r2SCAN predicts that the (100) surface plane of CsCl-type CaPd (Pm-3m) (terminated by Ca over Pd and, on the other side, terminated by Pd over Ca) has a mean surface energy of 1.33 J/m² and a mean tensile surface stress averaged over directions of -0.8 N/m.

r2SCAN predicts that the (210) surface plane of Hf4CN3 (Pm-3m) (terminated by a half-occupied layer of Hf2N2 over Hf2CN) has a mean surface energy of 2.60 J/m² and a mean tensile surface stress averaged over directions of 2.4 N/m.